Calculated properties

Within r²SCAN+SOC, Ti_Ru in tetragonal YRuSi (space group P4/nmm, No. 129) (1-in-8 replacement) is found to have a density of states within about 0.4 eV of the Fermi energy of 0.667 states/eV per atom.

Within DFT (PBEsol), triclinic ordered In₀.₅GaAl₀.₅NP (space group P1, No. 1) (remark: doubtful: it relaxed to a cell whose proportions differ from the given one's by over 8%) is found to have a density of states within about 0.4 eV of the Fermi energy of 0.073 states/eV per atom and a ΔH_mix relative to In₃AlN₂P₂ (Cm) and Ga₃AlN₂P₂ (Cm) of 39.55 meV atom⁻¹.

Within DFT (PBEsol), the (001) face of orthorhombic Ir₆NiGa₅ (space group Immm, No. 71) (19.1 Å thick layer) is found to have a workfunction of 5.12 eV.

A neutral Nb vacancy (site 3 of 6) in TaNb14Ir (space group Cmmm) (32-atom cell, from the pure elements) was studied in DFT (PBEsol), where its ΔE_f equals 3.29 eV.

V_Au (q = 0) in hexagonal Ba₂AgAuSb₂ (space group P6̄m2, No. 187) (24-atom cell, chemical potentials of the pure elements) was studied in DFT (r2SCAN), where its ΔE_f equals 0.96 eV.

Within MACE-MPA-0 (machine-learned potential), Mo2Pd10Cu3Ag (space group Amm2) is found to have a bulk modulus of 164 GPa.

The (0001) face of rhombohedral ZrTi₂Ni₉ (space group R3̄m, No. 166) (18.7 Å thick layer) was studied in r²SCAN+SOC, where its workfunction equals 4.96 eV.

Within vdW-DF, V_F (q = 0) (site 2 of 2) in rhombohedral Rb₃BiF₆ (space group R3, No. 146) (30-site supercell) is found to have a calculated widest gap in the density of states around E_F of 2.951 eV and a calculated E_gap (HOMO-LUMO) of 0.777 eV.

Y5PtZn4 (space group P4/mmm) was studied in DFT (PBEsol), where its calculated energy band gap equals 0.00 eV.

A (001) film of TiGa₂ (~12 Å thick, outermost Ga replaced by In) was studied in SG4, where its workfunction equals 3.86 eV.

Cu_Pt (q = 0) in tetragonal RhPt₂Cu₅ (space group I4/mmm, No. 139) (32-atom cell, chemical potentials of the pure elements) was studied in MACE-MPA-0 (machine-learned potential), where its ΔE_f equals 0.28 eV.

Cu3SbTe2Se2 (space group C2) was studied in SG4 (remark: doubtful: it includes the strain energy of another functional's geometry), where its ΔH_mix relative to Cu₃SbSe₄ (I4̄2m) and Cu₃SbTe₄ (I4̄2m) equals 5.320 meV atom⁻¹.

hexagonal Y₄ZnC₂Bi (space group P6̄m2, No. 187) was studied in DFT (PBEsol), where its bulk modulus equals 76 GPa.

Within hybrid DFT (HSE06), the (110) face of CsCl-type ScPt (9.2 Å thick layer) is found to have a density of states within about 0.2 eV of the Fermi energy of 0.359 states/eV per atom.

orthorhombic CuGe₂As₃ (space group Imm2, No. 44) was studied in DFT (r2SCAN), where its formation enthalpy equals -0.07 eV atom⁻¹.

Within MACE-MPA-0 (machine-learned potential), Ni substituting for Fe in FeAlGe (space group P42/mmc) (1 in 8) (remark: doubtful) is found to have a substitution energy E_sub of -0.47 eV.